Simulation summary

Formula & System & Theory & Remark & Bond dissociation energy at 0 K [eV] \\
\hline
gas-phase dissociation GeMe2(tBu) → GeMe(tBu) + CH3 & - & PBE0-D3(BJ)//ωB97X-D3(BJ) & not checked against measurements & 2.19 \\
the gas-phase dissociation SnOCl2 → SnOCl + Cl & - & r2SCAN-D4//ωB97X-D3(BJ) & not checked against measurements & 2.84 \\
removal of one chlorine atom from an isolated GeF3Cl molecule to leave GeF3 & - & CCSD(T)//ωB97X-D3(BJ) & not checked against measurements & 4.08 \\
gas-phase dissociation GeMeCl → GeMe + Cl & - & CCSD(T)//ωB97X-D3(BJ) & not checked against measurements & 4.13 \\
gas-phase dissociation Ge(OEt) → Ge + OEt & - & PBE0-D3(BJ)//ωB97X-D3(BJ) & not checked against measurements; an atom's spin-orbit lowering may be too small; a structure keeps a stray imaginary mode & 3.53 \\
the gas-phase dissociation CoCp(N2) → CoCp + N2 & - & r2SCAN-D4//ωB97X-D3(BJ) & not checked against measurements & 1.59 \\
removal of one chlorine atom from an isolated GeCl3(OCH2CF3) molecule to leave GeCl2(OCH2CF3) & - & B2GP-PLYP-D3(BJ)//ωB97X-D3(BJ) & not checked against measurements & 3.79 \\
removal of one iodine atom from an isolated SiHFBrI molecule to leave SiHFBr & - & B2GP-PLYP-D3(BJ)//ωB97X-D3(BJ) & not checked against measurements & 3.18 \\
gas-phase dissociation SeCl(NHMe) → SeCl + NHMe & - & ωB97M-V//ωB97X-D3(BJ) & not checked against measurements & 2.46 \\
removal of one hydrogen atom from an isolated RhH(PF3)2 molecule to leave Rh(PF3)2 & - & PBE0-D3(BJ)//ωB97X-D3(BJ) & not checked against measurements & 2.67 \\
gas-phase dissociation Ni(CO)3(NMe3) → Ni(CO)2(NMe3) + CO & - & r2SCAN-D4//ωB97X-D3(BJ) & not checked against measurements & 1.42 \\
gas-phase dissociation SiHMe3 → SiHMe2 + CH3 & - & B2GP-PLYP-D3(BJ)//ωB97X-D3(BJ) & not checked against measurements & 3.79 \\
gas-phase dissociation MoCp2Br2 → MoCpBr2 + Cp & - & PBE0-D3(BJ)//ωB97X-D3(BJ) & not checked against measurements & 2.55 \\
removal of one hydrogen atom from an isolated NH2I molecule to leave NHI & - & ωB97M-V//ωB97X-D3(BJ) & not checked against measurements & 4.06 \\
removal of one oxygen atom from an isolated BOCl2 molecule to leave BCl2 & - & CCSD(T)//ωB97X-D3(BJ) & not checked against measurements & 5.74 \\
gas-phase dissociation HfCl3(Me-amd) → HfCl3 + Me-amd & Me-amd: N,N'-dimethylacetamidinato & ωB97M-V//ωB97X-D3(BJ) & not checked against measurements & 5.20 \\
the gas-phase dissociation (SiMe2OMe)2O → CH3Si(O)(CH3)OSi(CH3)2OCH3 + CH3 & parent molecule: 1,3-dimethoxytetramethyldisiloxane & PBE0-D3(BJ)//ωB97X-D3(BJ) & not checked against measurements & 3.85 \\
removal of one hydrogen atom from an isolated CF3CH2CHF2 molecule to leave CHF2CHCF3 & parent molecule: 1,1,1,3,3-pentafluoropropane & B2GP-PLYP-D3(BJ)//ωB97X-D3(BJ) & not checked against measurements & 4.37 \\
gas-phase dissociation MoCpH(CO) → MoCp(CO) + H & - & B2GP-PLYP-D3(BJ)//ωB97X-D3(BJ) & not checked against measurements; a ground state's spin is unsure; spin-contaminated & 2.69 \\
gas-phase dissociation ZnMe(OPh) → ZnMe + OPh & - & r2SCAN-D4//ωB97X-D3(BJ) & not checked against measurements & 3.03 \\
the gas-phase dissociation SnOF2 → SnF2 + O & - & PBE0-D3(BJ)//ωB97X-D3(BJ) & not checked against measurements & 1.82 \\
removal of one hydrogen atom from an isolated ZnH2 molecule to leave ZnH & - & PBE0-D3(BJ)//ωB97X-D3(BJ) & not checked against measurements & 3.20 \\
gas-phase dissociation IrMeF3 → IrMeF2 + F & - & r2SCAN-D4//ωB97X-D3(BJ) & not checked against measurements; a ground state's spin is unsure & 3.15 \\
removal of one iodine atom from an isolated ReI4 molecule to leave ReI3 & - & B2GP-PLYP-D3(BJ)//ωB97X-D3(BJ) & not checked against measurements & 2.55 \\